DFT results

diamond cubic Si(0 0 1), 6.8 Å film with H-terminated surfaces
functional: HSE06@PBE
calculated Eg (direct): 2.412 eV
observed: bulk Si (diamond, Fd-3m): smallest direct gap 3.4 eV (approximate)

In2GaP3(0 1 0) (Imm2, #44), 12.1 Å thick film
functional: HSE06@PBE
calculated Eg (direct): 1.910 eV

HfZrS4(0 1 0) (P21/c, #14), 6.3 Å thick film
functional: GLLB-SC
calculated Eg (direct): 3.897 eV

bismuthinite (Bi2S3) (Pnma, #62), 2D form, layer number N = 1
functional: HSE06@PBE
calculated Eg (direct): 2.269 eV
observed: Bi2S3 (Pnma): smallest direct gap 1.7 eV (electrodeposited film)

chalcopyrite CuAlS2(1 1 0) (I-42d, #122), 3.7 Å thick film
functional: r²SCAN
calculated Eg (direct): 3.187 eV
observed: bulk CuAlS2 (chalcopyrite, I-42d): band gap 3.49 eV (300 K, direct, electroreflectance)

InAl2N3 (P3m1, #156)
functional: r²SCAN
calculated Eg (direct): 1.592 eV

GaAlAs2 (P3m1), (11-20) surface, 10.0 Å film
functional: HSEsol
calculated Eg (direct): 2.254 eV

ScInAlN3 (P3m1), (11-20) surface, 6.3 Å film
functional: GGA-PBE
calculated Eg (direct): 0.181 eV